DFT results

Y3Ni6Pb5 (space group Immm) by r2SCAN meta-GGA (remark: the magnetic order is undecided) → net magnetic moment 0.00 μB per atom
Ca(VO)$_{2}$(PO$_{4}$)$_{2}$ (space group No. 43), neutral vanadium vacancy (Vac$_{V}$), μ_V at the V-rich limit by r2SCAN+U → formation energy 9.33 eV
YFe$_{2}$Si$_{2}$ (103) surface (space group No. 139) by r2SCAN meta-GGA → surface energy 1.62 J/m²
Ti6Ga2N (space group P-3m1) by r2SCAN meta-GGA → density 5.50 g/cm³, energy above competing phases 27 meV/atom, cohesive energy 5.07 eV/atom, states at Fermi level 0.40 per eV per atom